Relaxed structures from a DFT study of As on Te's site next to Cl on Te's site in CdTe (F-43m)

They can include metastable forms, forms that only their symmetry keeps from distorting, and reference structures, such as a clean host or a free molecule. Many lattices were held, and may come from another functional. Learned potentials proposed many of the starting structures, and made any amorphous part.

A supercell with the defect (1 As, 32 Cd, 1 Cl and 30 Te atoms), relaxed in r2SCAN:
64
Lattice="0 0 13.1147 0 13.1149 0 -13.1149 0 0" pbc="T T T"
Te -11.533 1.649 1.605
Te -4.917 1.642 1.633
Te -8.212 4.91 1.633
Te -4.88 8.155 1.623
Te -8.203 11.465 1.646
Te -1.629 11.479 1.616
Te -11.471 8.2 1.669
Cl -1.444 5.091 1.829
Cd -3.274 13.099 3.246
Cd -9.862 0.036 3.254
Cd -13.068 3.288 3.308
Cd -6.573 3.287 3.26
Cd -9.813 6.567 3.285
Cd -3.25 6.596 3.315
Cd -6.535 9.825 3.265
Cd -0.002 9.881 3.273
Te -8.192 1.64 4.914
Te -1.652 1.667 4.885
Te -11.469 4.945 4.927
Te -4.874 4.896 4.884
Te -8.176 8.198 4.925
Te -1.598 8.198 4.925
Te -11.467 11.492 4.921
Te -4.908 11.474 4.912
Cd -6.534 6.543 6.541
Cd -6.549 0.007 6.563
Cd -0.004 0.022 6.559
Cd -9.85 3.261 6.565
Cd -3.289 3.265 6.591
Cd 0.001 6.556 6.6
Cd -9.837 9.844 6.559
Cd -3.275 9.844 6.561
Te -4.889 1.6 8.224
Te -11.501 1.661 8.216
Te -8.198 4.918 8.191
Te -1.621 4.89 8.209
Te -11.465 8.198 8.217
Te -4.909 8.186 8.197
Te -8.195 11.477 8.199
Te -1.641 11.479 8.2
Cd -6.555 3.267 9.811
Cd -3.276 6.527 9.815
Cd -6.55 9.846 9.834
Cd -9.871 13.109 9.825
Cd -3.111 0.117 9.95
Cd -0.154 3.154 9.944
Cd -9.859 6.533 9.861
Cd -0.005 9.846 9.851
As -1.587 1.604 11.445
Te -4.898 11.498 11.444
Te -8.201 1.629 11.469
Te -11.53 4.881 11.486
Te -4.916 4.908 11.486
Te -8.196 8.192 11.477
Te -1.657 8.164 11.503
Te -11.504 11.494 11.501
Cd -3.399 2.868 12.704
Cd -0.156 0.108 12.992
Cd -9.853 3.267 13.1
Cd -6.577 6.545 13.111
Cd -13.06 6.599 13.105
Cd -9.853 9.849 13.094
Cd -3.298 9.868 13.098
Cd -6.563 13.092 13.105

A supercell with the defect (1 As, 32 Cd, 1 Cl and 30 Te atoms), relaxed in HSE06:
64
Lattice="0 0 13.1147 0 13.1149 0 -13.1149 0 0" pbc="T T T"
Te -11.53 1.647 1.606
Te -4.923 1.636 1.628
Te -8.211 4.91 1.633
Te -4.883 8.157 1.625
Te -8.204 11.465 1.647
Te -1.629 11.48 1.617
Te -11.464 8.207 1.672
Cl -1.419 5.118 1.858
Cd -3.274 13.101 3.246
Cd -9.86 0.033 3.255
Cd -13.056 3.28 3.319
Cd -6.57 3.285 3.258
Cd -9.813 6.565 3.286
Cd -3.258 6.608 3.328
Cd -6.537 9.827 3.266
Cd -0.002 9.882 3.275
Te -8.191 1.64 4.912
Te -1.652 1.665 4.886
Te -11.465 4.945 4.932
Te -4.878 4.898 4.885
Te -8.177 8.198 4.924
Te -1.598 8.204 4.931
Te -11.466 11.492 4.921
Te -4.909 11.474 4.911
Cd -6.536 6.545 6.544
Cd -6.55 0.005 6.561
Cd -0.002 0.021 6.56
Cd -9.848 3.26 6.566
Cd -3.288 3.267 6.588
Cd -13.114 6.555 6.6
Cd -9.836 9.844 6.559
Cd -3.277 9.846 6.563
Te -4.893 1.603 8.218
Te -11.501 1.661 8.215
Te -8.2 4.92 8.189
Te -1.623 4.892 8.208
Te -11.465 8.198 8.216
Te -4.909 8.186 8.198
Te -8.196 11.477 8.199
Te -1.638 11.476 8.197
Cd -6.563 3.264 9.805
Cd -3.276 6.526 9.818
Cd -6.551 9.844 9.834
Cd -0.003 9.846 9.849
Cd -9.872 13.108 9.826
Cd -3.119 0.105 9.939
Cd -0.156 3.154 9.944
Cd -9.858 6.534 9.859
As -1.595 1.597 11.434
Te -4.899 11.493 11.446
Te -8.204 1.628 11.469
Te -11.527 4.881 11.484
Te -4.924 4.905 11.478
Te -8.196 8.189 11.477
Te -1.655 8.165 11.501
Te -11.503 11.493 11.5
Cd -3.417 2.855 12.69
Cd -0.156 0.109 12.992
Cd -9.853 3.268 13.102
Cd -6.574 6.542 13.112
Cd -13.043 6.614 13.098
Cd -9.849 9.85 13.093
Cd -3.295 9.866 13.101
Cd -6.567 13.087 13.102

A supercell with the defect (1 As, 32 Cd, 1 Cl and 30 Te atoms), relaxed in PBEsol:
64
Lattice="0 0 13.1147 0 13.1149 0 -13.1149 0 0" pbc="T T T"
Te -4.932 1.623 1.623
Te -11.536 1.65 1.606
Te -8.213 4.908 1.633
Te -4.884 8.155 1.627
Te -8.206 11.465 1.647
Te -1.633 11.478 1.615
Te -11.453 8.219 1.677
Cl -1.361 5.171 1.917
Cd -3.274 13.102 3.244
Cd -9.862 0.04 3.254
Cd -13.048 3.297 3.329
Cd -6.568 3.287 3.254
Cd -9.81 6.567 3.287
Cd -3.248 6.622 3.342
Cd -6.537 9.828 3.267
Cd -0.001 9.887 3.276
Te -8.189 1.64 4.91
Te -1.65 1.666 4.885
Te -11.452 4.95 4.946
Te -4.876 4.898 4.885
Te -8.175 8.2 4.927
Te -1.59 8.215 4.943
Te -11.464 11.496 4.921
Te -4.908 11.475 4.911
Cd -6.536 6.544 6.543
Cd -6.553 0.004 6.557
Cd -0.002 0.024 6.557
Cd -9.843 3.256 6.569
Cd -3.289 3.266 6.584
Cd -13.113 6.556 6.604
Cd -9.837 9.845 6.559
Cd -3.28 9.848 6.565
Te -4.893 1.599 8.216
Te -11.501 1.66 8.217
Te -8.201 4.919 8.19
Te -1.625 4.889 8.209
Te -11.463 8.198 8.219
Te -4.908 8.184 8.199
Te -8.195 11.476 8.199
Te -1.636 11.474 8.195
Cd -6.57 3.259 9.799
Cd -3.278 6.524 9.818
Cd -6.555 9.839 9.831
Cd -9.873 13.106 9.823
Cd -3.128 0.091 9.926
Cd -0.155 3.158 9.938
Cd -9.86 6.533 9.861
Cd -0.004 9.844 9.85
As -1.592 1.577 11.416
Te -4.903 11.489 11.443
Te -8.209 1.626 11.467
Te -11.532 4.882 11.487
Te -4.934 4.898 11.467
Te -8.195 8.187 11.477
Te -1.655 8.164 11.502
Te -11.505 11.495 11.499
Cd -3.461 2.803 12.638
Cd -0.156 0.103 12.998
Cd -9.857 3.269 13.101
Cd -6.574 6.54 13.112
Cd -13.034 6.627 13.11
Cd -9.846 9.853 13.088
Cd -3.301 9.861 13.099
Cd -6.576 13.081 13.097

A supercell with the defect (1 As, 32 Cd, 1 Cl and 30 Te atoms), relaxed in RPBE:
64
Lattice="0 0 13.1147 0 13.1149 0 -13.1149 0 0" pbc="T T T"
Cd -6.551 13.104 0
Te -11.523 1.641 1.602
Te -4.907 1.658 1.641
Te -8.21 4.91 1.633
Te -4.884 8.16 1.619
Te -8.201 11.464 1.643
Te -1.627 11.479 1.618
Cl -1.52 5.013 1.749
Te -11.483 8.189 1.666
Cd -3.281 13.096 3.249
Cd -9.856 0.032 3.257
Cd -13.081 3.272 3.292
Cd -6.575 3.286 3.267
Cd -9.816 6.563 3.282
Cd -3.262 6.58 3.298
Cd -6.537 9.825 3.266
Cd -0.003 9.878 3.275
Te -8.191 1.637 4.919
Te -1.659 1.663 4.888
Te -11.483 4.941 4.914
Te -4.874 4.891 4.89
Te -8.18 8.195 4.923
Te -1.602 8.185 4.913
Te -11.469 11.491 4.922
Te -4.911 11.471 4.916
Cd -6.534 6.542 6.54
Cd -6.546 0.008 6.568
Cd -0.009 0.021 6.56
Cd -9.855 3.267 6.555
Cd -3.288 3.264 6.6
Cd -0.001 6.556 6.597
Cd -9.838 9.842 6.556
Cd -3.268 9.838 6.555
Te -4.885 1.596 8.234
Te -11.499 1.663 8.213
Te -8.194 4.914 8.19
Te -1.616 4.89 8.213
Te -11.467 8.198 8.215
Te -4.91 8.188 8.194
Te -8.198 11.477 8.199
Te -1.652 11.487 8.205
Cd -6.542 3.275 9.822
Cd -3.281 6.528 9.813
Cd -0.01 9.849 9.846
Cd -6.549 9.85 9.833
Cd -9.87 13.111 9.826
Cd -0.139 3.158 9.94
Cd -9.854 6.534 9.854
Cd -3.107 0.133 9.971
Te -4.898 11.508 11.441
Te -8.195 1.629 11.469
As -1.574 1.623 11.467
Te -11.519 4.879 11.479
Te -4.906 4.916 11.503
Te -8.198 8.196 11.472
Te -1.665 8.17 11.496
Te -11.502 11.491 11.501
Cd -3.331 2.944 12.781
Cd -0.142 0.098 13.001
Cd -9.846 3.266 13.099
Cd -13.071 6.591 13.087
Cd -6.581 6.552 13.109
Cd -9.858 9.842 13.098
Cd -3.302 9.876 13.096
